First-principles data

polar orthorhombic (Pca21) ZrO2 with V on 6.25% of the cation sites and N on 3.12% of the anion sites, stress-free, one quasi-random Zr30V2O62N2 cell, uniform polarization reversal through the tetragonal structure
functional: r2SCAN
remark: not checked against measurements
switching barrier: 46.8 meV per formula unit
energy of the reversed state relative to the start, with the dopants left in place: 13.0 meV per formula unit
spontaneous polarization (half the charge switched along c): 46.3 μC/cm²